complexation equilibrium [Cd(H2O)7]²⁺ + C3H3N2⁻ ⇌ [Cd(C3H3N2)(H2O)5]⁺ + 2 H2O in water, ligand, in any protonation state: pyrazole; ωB97M-V/SMD//B3LYP-D4 with 12 explicit outer waters (remark: this method missed its lab check; the method's mean absolute error on like measurements is 1.8 log units); log₁₀ K_bind (25 °C) 6.7; ΔG° of reaction at 25 °C -38.4 kJ/mol